Computed values

MACE-MPA-0 (machine-learned potential) gives orthorhombic NiSc3C4 (Immm, #71) a volume of 11.1 Å³ per atom.